Calculated properties

Task: estimate the DD-PBE0 on HSE06 geometries result for Ti on Hf's site next to Zr on Hf's site in HfO2 [Pca21] (charge -2, spin 1, about C1 symmetry, nucleus: Hf with 7 O at 2.06 to 2.22 Å, 3.45 Å from the atom with the most spin) (remark: hardly checked against measurements for such a metal; the electron may be partly the host's own; the isotropic part lacks core polarization).
Answer: isotropic ¹⁷⁷Hf hyperfine coupling a 3.88 MHz and axial ¹⁷⁷Hf hyperfine coupling b (A∥ = a + 2b) -0.14 MHz

Task: estimate the GGA-PBEsol result for the band of the Si-O stretch of O bonded to Hf and Si (mixed with the Hf-O stretch of O bonded to Hf and Si; one mode per cell) at the reacting site after the step O-HfCl3* + H2O2 → O-HfCl2(OOH)* + HCl (earlier: HfCl4 binds at O-H and loses Cl as HCl) on α-cristobalite SiO2(101) surface with 4.9 single silanol groups per nm² (1.6 nm² cell) (remark: the product may have lower forms).
Answer: mean length of the stretching bonds 1.629 Å